{"formula": "BaRu4Si2B2", "sg": "P-4", "xc": "DFT (PBE)", "total magnetic moment per atom [μB/atom]": 0.00}
{"formula": "CuAgK2F6", "sg": "Fm-3m, cubic", "xc": "r2SCAN meta-GGA", "average volume per atom [A^3/atom]": 14.6}
{"formula": "(POBr3)2(Br2)", "sg": "P-1", "xc": "r2SCAN+D4", "average volume per atom [A^3/atom]": 30.8}
{"formula": "FeV3", "sg": "Pm-3n, cubic", "case": "no spin", "xc": "r2SCAN meta-GGA", "density [g/cm3]": 7.05, "cohesive energy [eV atom⁻¹]": 4.73, "density of states at the Fermi level [per eV per atom]": 0.83}
{"formula": "Pb3BrF5", "sg": "Pmn21", "xc": "DFT (PBE)", "average volume per atom [A^3/atom]": 19.8}
{"formula": "PbTlKO2", "sg": "C2/m, monoclinic", "xc": "r2SCAN+rVV10", "total magnetic moment per atom [μB/atom]": 0.00}
{"formula": "V4LiO5", "sg": "P-1, triclinic", "xc": "r2SCAN+U", "average volume per atom [A^3/atom]": 9.5}
{"formula": "TaLaBa2O6", "sg": "R-3, rhombohedral", "xc": "HSE06 hybrid DFT", "formation energy per atom [eV atom⁻¹]": -3.19}
{"formula": "ZnBaO2", "sg": "Pnma, orthorhombic", "xc": "r2SCAN meta-GGA", "total magnetic moment per atom [μB/atom]": 0.00}
{"formula": "AlCuNa2As2", "sg": "P-4m2, tetragonal", "xc": "DD-r2SCANH with spin-orbit coupling", "minimum direct energy gap less the fundamental gap with the dielectric-dependent hybrid DD-r²SCANH [eV]": 0.00}
{"formula": "FeSrSi", "sg": "P4/nmm, tetragonal", "xc": "r2SCAN+rVV10", "average volume per atom [A^3/atom]": 21.5}
{"formula": "CrAs2O7", "sg": "P21", "case": "element: Li", "xc": "r2SCAN+U", "avg. E_bind of interstitial Li [eV atom⁻¹]": 4.79, "average lithium insertion voltage [V]": 4.79, "volumetric strain ΔV/V_0 due to filling with Li [%]": 2.3, "energy above competing phases after full Li insertion [meV/atom]": 9, "average voltage V_ave on Li uptake [V]": 4.79}